LaIr2GaSi (I4mm); PET-OMat-S (machine-learned potential); frequency of the lowest Γ-point optical mode (negative values denote imaginary frequencies) 105.0 cm-1
ordered Mg0.25Zn0.75O (Pm, No. 6); PBEsol; frequency of the lowest Γ-point optical mode (negative values denote imaginary frequencies) 90.95 cm-1
ZrNbN (P4/nmm, No. 129); PBEsol; frequency of the lowest Γ-point optical mode (negative values denote imaginary frequencies) 133.5 cm-1
TiTa2Al2 (P4/mbm, No. 127); SevenNet-l3i5 (machine-learned potential); frequency of the lowest Γ-point optical mode (negative values denote imaginary frequencies) 62.79 cm-1